DFT results

Task: estimate the DFT-r2SCAN result for trigonal Fr3K(SeO3)2 in P-3m1.
Answer: conduction-band effective mass parallel to the ab plane 3.2 m_e and conduction-band effective mass along c 2.8 m_e

Q: What does DFT-r2SCAN give for orthorhombic PbIn2PuO8 in Cmmm?
A: The electron effective mass along the a axis is 0.70 m_e, the conduction-band effective mass along c is 1.1 m_e and the electron effective mass along b is 1.2 m_e.

Task: estimate the DFT-r2SCAN result for GdHoAg2O4 in P-3m1.
Answer: conduction-band effective mass parallel to the ab plane 0.88 m_e and conduction-band effective mass along c 0.40 m_e

Task: estimate the r²SCAN+U result for orthorhombic KLuNiO3 in Cmcm.
Answer: electron effective mass along the a axis 3.6 m_e, conduction-band effective mass along c 19 m_e and electron effective mass along b 21 m_e

Q: What does DFT-r2SCAN give for BeGeAs2 in I-42d?
A: The conduction-band effective mass parallel to the ab plane is 0.31 m_e and the conduction-band effective mass along c is 0.61 m_e.

Task: estimate the r²SCAN+rVV10 result for AuSbTe in C2/c.
Answer: CB effective mass me* at 11° from the a* direction 0.14 m_e, electron effective mass along b 0.45 m_e and electron effective mass me* at 11° from c 0.53 m_e

Q: What does r²SCAN+rVV10 give for triclinic C22H28MnN6O10S2 in P-1?
A: The CB effective mass me* at 11° from the a* direction is 3.0 m_e, the electron effective mass me* at 3° from c is 6.1 m_e and the effective mass of electrons normal to the (010) plane is 20 m_e.

Task: estimate the r²SCAN+rVV10 result for Ca2LaUS6 in R3.
Answer: conduction-band effective mass parallel to the ab plane 10 m_e

Task: estimate the DFT-r2SCAN result for rhombohedral SrPa(BO3)2 in R-3.
Answer: conduction-band effective mass parallel to the ab plane 1.7 m_e and conduction-band effective mass along c 2.1 m_e

Q: What does DFT-r2SCAN give for marcasite-type RuAs2 in Pnnm?
A: The electron effective mass along the a axis is 0.52 m_e, the conduction-band effective mass along c is 0.68 m_e and the electron effective mass along b is 2.0 m_e.

Task: estimate the r²SCAN+U result for monoclinic MgCrAs2O7 in P2_1/c.
Answer: electron effective mass me* at 4° from c 0.43 m_e, CB effective mass me* at 4° from the a* direction 0.48 m_e and electron effective mass along b 0.49 m_e

Q: What does DFT-r2SCAN give for Cu2In2Se3S in C2?
A: The conduction-band effective mass along c is 0.054 m_e, the electron effective mass along b is 0.056 m_e and the effective electron mass along a* is 0.057 m_e.

Q: What does r²SCAN+rVV10 give for monoclinic SrHg2Br6 in C2/m?
A: The effective electron mass at 7° to the ab-plane normal is 0.47 m_e and the effective mass of electrons in the plane perpendicular to that direction is 0.26 m_e.

Q: What does r²SCAN+rVV10 give for CsMgCd3As3 in Pmm2?
A: The electron effective mass along b is 0.14 m_e, the electron effective mass along the a axis is 0.17 m_e and the conduction-band effective mass along c is 0.17 m_e.

Task: estimate the DFT-r2SCAN result for monoclinic Ag3P11 in Cm.
Answer: effective electron mass at 17° to the ab-plane normal 0.44 m_e, me* at 17° from a 0.66 m_e and electron effective mass along b 0.97 m_e

Task: estimate the DFT-r2SCAN result for monoclinic RbMgSn in C2/m.
Answer: CB effective mass me* at 24° from the a* direction 0.32 m_e, electron effective mass along b 0.63 m_e and conduction-band effective mass at 13° from [10−1] 1.8 m_e

Task: estimate the r²SCAN+rVV10 result for monoclinic LaGaI4 in C2/m.
Answer: electron effective mass along b 0.77 m_e and effective electron mass at 29° to the ab-plane normal 3.7 m_e

Q: What does r²SCAN+rVV10 give for monoclinic KAgYCl5 in C2/c?
A: The conduction-band effective mass at 7° from [101] is 0.54 m_e, the electron effective mass along b is 0.71 m_e and the conduction-band effective mass at 15° from [10−1] is 1.1 m_e.

Q: What does r²SCAN+rVV10 give for YCl3 in P-31c?
A: The conduction-band effective mass parallel to the ab plane is 2.0 m_e and the conduction-band effective mass along c is 6.1 m_e.

Q: What does DFT-r2SCAN give for orthorhombic Y3BS6 in Cmc2_1?
A: The electron effective mass along the a axis is 0.44 m_e, the electron effective mass along b is 1.8 m_e and the conduction-band effective mass along c is 2.1 m_e.

Q: What does r²SCAN+rVV10 give for monoclinic Pb2O(OH)I in C2/m?
A: The me* at 19° from a is 0.29 m_e, the electron effective mass along b is 0.84 m_e and the effective electron mass at 19° to the ab-plane normal is 1.2 m_e.

Q: What does r²SCAN+rVV10 give for triclinic C10H10N2O3 in P-1?
A: The electron effective mass along b is 1.8 m_e, the effective electron mass at 16° to the ab-plane normal is 1.9 m_e and the CB effective mass me* at 15° from the a* direction is 5.3 m_e.

Task: estimate the DFT-r2SCAN result for tetragonal BaSr2In2O6 in I4mm.
Answer: conduction-band effective mass parallel to the ab plane 0.29 m_e and conduction-band effective mass along c 0.68 m_e

Task: estimate the r²SCAN+rVV10 result for Fr2Se3 in Cmc21.
Answer: electron effective mass along the a axis 0.28 m_e, conduction-band effective mass along c 0.50 m_e and electron effective mass along b 2.9 m_e